DFT results

Formula	System	Method	Remark	As 3d core-level shift (CLS) referenced to the ideal bulk crystal [eV]	Initial-state As 3d binding-energy shift with respect to the pristine crystal [eV]	Final-state relaxation contribution to the As 3d BE shift from the perfect-lattice value [eV]
GaAs (gallium(III) arsenide)	Vac_As-Mg_Ga, charge -2, atom: As with 3 Ga at 2.42 to 2.43 Å and 1 Mg at 2.61 Å, 2.6 Å from the defect	r2SCAN ΔSCF	such values missed their lab check; one k-point can split like atoms by about 0.3 eV	-0.89	-0.93	0.04